DFT results

ordered Hf0.5Zr0.5O2 in Pc, #7, Ta–H complex (Ta_Hf–H_i), polar orthorhombic phase, Hf and Zr in alternate (001) planes, charge -1, C1 symmetry, local vibrational mode: the 2nd highest of 3 / HSE06 at r²SCAN's lattice / harmonic wavenumber: 1458 cm-1
As2Se3 glass, reaction As-As + HCl → As-Cl + H-As of one molecule with one As-As bond, representative site, As–As bond 2.5 Å, attacked As bound to 2 Se and 1 As, leaving As bound to 2 Se and 1 As at 89° and 101° to the bond / r²SCAN on r²SCAN+rVV10 geometries (remark: not checked against measurements; a learned potential made the glass) / energy of the molecule beside the bond before it reacts (relative to the free gas and the empty glass): 0.48 eV
reaction Ru(dmbd)(CO)3* + O* → Ru(CH3C(CH2)C(CH2)CH2)(CO)3* + OH* on Ru(10-15) precovered with 5.9 O per nm², 1.69 nm² cell, dmbd: 2,3-dimethylbutadiene / rev-vdW-DF2 (remark: the search may have missed a lower arrangement of the layer) / C-H distance in the transition state (breaking bond): 1.45 Å / H-O distance in the transition state (forming bond): 1.17 Å / magnitude of the transition state's imaginary frequency (rigid slab): 1155 cm-1 / net Bader charge on the adsorbate in the transition state: -1.58 e / zero-point correction to the forward barrier: -0.17 eV
rutile SnO2, Al–Al complex (Al_Sn–Al_Sn), most stable configuration of each charge state / r2SCAN (remark: the pair may not be bound; not checked against measurements) / lowest principal value of the elastic dipole (positive if it expands the crystal) (charge -2, Fermi level at the valence band top): -26.3 eV / middle principal value of the elastic dipole (positive if it expands the crystal) (charge -2, Fermi level at the valence band top): -16.9 eV / highest principal value of the elastic dipole (positive if it expands the crystal) (charge -2, Fermi level at the valence band top): -15.9 eV